First-principles data

Q: What does rev-vdW-DF2 give for a sheet of ZrPtS2Se2 [Pm] (2 layers) (remark: doubtful)?
A: The ionization energy is 5.38 eV.

Q: What does PET-MAD-S 1.6+D3(BJ) (machine-learned potential) give for InBiSb2Se2Te4 [Pm, monoclinic]?
A: The volume is 31.0 Å³/atom.

Q: What does DFT-PBEsol give for RuPt2NiAl4 [Pmmm]?
A: The volume is 13.3 Å³/atom.

Task: estimate the r2SCAN+D3(BJ)-ATM result for Bi incorporated on the W sublattice (BiW) (site 1 of 7) in TaW7N8 [Pm, monoclinic] (1 in 14) (remark: doubtful: it includes the strain energy of another functional's geometry).
Answer: substitution energy -0.09 eV

Task: estimate the DFT-PBEsol result for Li4TeSeO8 [Amm2, orthorhombic].
Answer: volume 11.4 Å³/atom

Q: What does DFT-PBEsol give for Tl3AsSeS2 [Cm] (remark: doubtful: the cell and its end members may not have kept one structure)?
A: The energy of mixing from Tl3AsSe3 and Tl3AsS3 in the R3m structure is -0.234 meV/atom.

Q: What does HSE06@PBE give for a sheet of Ge4NF4Cl [Cm, monoclinic] (2 layers)?
A: The calculated band gap is 2.66 eV.

Task: estimate the rSCAN result for a sheet of BN (boron nitride) [P-6m2, hexagonal] (1 layer).
Answer: electron affinity 0.87 eV
Measurements on BN (cubic, F-43m) find an electron affinity of -0.3 eV.

Q: What does hybrid DFT (HSE06) give for InGaTe2 [Pm]?
A: The calculated band gap is 0.67 eV.

Q: What does DFT-PBE give for MnFePtNi9 [Amm2] (remark: doubtful: it includes the strain energy of another functional's geometry)?
A: The energy of mixing from Mn2PtNi9 and Fe2PtNi9 in the Cmmm structure is -0.671 meV/atom.

Task: estimate the DFT-PBEsol result for the (11-20) facet of TiNiSi4 [R-3m, rhombohedral] (3.6 Å film).
Answer: density of states within about 0.2 eV of the Fermi level 0.500 states/eV per atom

Task: estimate the DFT (LDA) result for a neutral As vacancy (VAs) in WZ aluminium arsenide (36-atom cell) (remark: doubtful).
Answer: net spin moment of the cell 0.248 μB and largest spin moment on one atom 0.013 μB